First-principles data

| Compound | Space group | Method | κL along a at 300 K (HSE06, BTE) [W/m·K] | Lattice thermal conductivity along the b axis at 300 K from the Boltzmann transport equation with HSE06 [W/m·K] | Phonon thermal conductivity along c at 300 K from Boltzmann transport calculations with the HSE06 hybrid functional [W/m·K] | Λ at κ_cum/κL = 0.5 (HSE06 phonon BTE, 300 K) [nm] | Average isotopically pure lattice thermal conductivity at 300 K (BTE, HSE06) [W/m·K] | Four-phonon scattering fraction for heat-carrying phonons at 300 K (BTE, HSE06) [%] |
|---|---|---|---|---|---|---|---|---|
| Ca2Ni3O8 | C2/m | HSE06 | 15.42 | 22.55 | 25.47 | 73.0 | 21.39 | 2.4 |
| ScAlCO | P63mc | HSE06 | 28.51 | 28.51 | 24.75 | 54.3 | 27.29 | 3.4 |
| trigonal InGeO3 | P-31m | HSE06 | 22.07 | 22.07 | 17.05 | 226.9 | 20.59 | 4.7 |
| cubic Zn4OSe3 | P-43m | HSE06 | 8.09 | 8.09 | 8.09 | 70.2 | 8.40 | 16.3 |